Calculated properties

r²SCAN, of the electrons alone, at long wavelengths predicts that ScAlCO in P-3m1 has a RI of 2.780 and a n_max − n_min of 0.472.

r²SCAN, of the electrons alone, at long wavelengths gives Rb2NaLuF6 in Fm-3m a RI of 1.440 and a n_max − n_min of 0.000.